According to PBEsol on r2SCAN geometries, vacancy-assisted Os migration in IrAl (Pm-3m, #221) (begun from Os on an Al site and an Al vacancy, lowest pair configuration with Os relocated to an Ir site) (remark: not checked against measurements; an upper bound; activation energies built on it missed their lab check) has a migration barrier (in all three dimensions) of 2.27 eV and a top of the highest hop in which the guest moves (above the lowest guest-vacancy pair) of 1.91 eV.